Bi8Sn2CuRh9Zr10 (space group P-4) by HSE06 → theoretical band gap E_g 0.97 eV